First-principles data

We ran r²SCAN on Mg5Rh6As6 [Im-3m] and found that its average volume per atom is 16.3 Å^3/atom. When triclinic sodium molybdenum sulfide (NaMo6S8) [P-1] is calculated with r²SCAN, the average volume per atom is 19.8 Å^3/atom.